DFT results

## MgSiF6 (magnesium fluorosilicate) in P312, trigonal
r2SCAN results
volume per atom: 10.2 Å³ per atom

## L12 Ni3Co in Pm-3m, cubic
r2SCAN results
E_f: 0.02 eV per atom

## Heusler SnPd2Lu
PBE results
rigidity modulus: 28 GPa
E: 79 GPa

## intermetallic Li6GdAg3 in Imma, orthorhombic
a learned potential, on a structure that the potential relaxed and DFT didn't results
V_MLIP (MLIP-relaxed geometry, not DFT-relaxed): 18.47 Å³ per atom
ΔE_f with both energy and relaxation from an ML potential instead of DFT: -0.060 eV per atom
MLIP energy above competing phases (MLIP-relaxed structure, no DFT relaxation): 60 meV atom⁻¹

## sodium lithium titanium oxide (NaLiTiO3) in C2/c, monoclinic
r2SCAN results
net spin moment: 0.00 Bohr magnetons per atom

## samarium platinum silicide (SmPt2Si2) in I4/mmm, tetragonal
PBE results
E_f: -1.02 eV per atom

## BaIrIn2 in Cmcm
PBE results
net spin moment: 0.00 Bohr magnetons per atom

## Gd6PdGa3 in Amm2
r2SCAN results
remark: the magnetic order is undecided
maximum on-site magnetic moment: 7.44 Bohr magnetons
magnetization: 2.17 T
magnitude of the spin polarization at the Fermi level: 3 %
energy of the lowest non-ferromagnetic order relative to the ferromagnetic state: 1 meV per magnetic atom